Calculated properties

According to HISS, an In vacancy near the interface of HfO2 on In-terminated InAs(001) (0.2 Å into the InAs from interface 2, the lower cation-terminated (001) face of InAs against HfO2, at a site bonded to 2 As + 3 O) (remark: one site in one model; one charge is only metastable; includes a wider rearrangement of the stack; the defect moves or rebonds away from this site; the same calculation in HSE06 missed its lab check) has an energy of the -1/-2 transition level relative to the valence-band edge of InAs of 0.83 eV. According to HSE, a near-interface arsenic vacancy in the Al2O3/In-terminated InAs(001) stack (interface 1 (Al2O3 on the upper cation-terminated (001) face of InAs), 2.0 Å into InAs, bonded to 4 In) (remark: one site in one model; one charge is only metastable; includes a wider rearrangement of the stack; the defect moves or rebonds away from this site; this method missed its lab check) has an energy of the -1/-2 transition level relative to the valence-band edge of InAs of 1.87 eV, a depth of the (-1/-2) level below the InAs conduction band minimum of -1.62 eV, an Et − Ev (-1/-2), a-Al2O3 of 4.21 eV and an energy from the -1/-2 transition level up to the amorphous Al2O3 CBM of 1.22 eV.